Calculated properties

At the RPBE level, a single W adatom on Cu(111) with In in a quarter of its top layer (remark: the same calculation in r2SCAN+rVV10 missed its lab check on metal adatoms; the adatom is metastable, as it's lower once it enters or rearranges the surface; functionals disagree on its spin; the added element's arrangement is assumed) shows an E_ads (vs. isolated atom, negative = bound) of -3.253 eV.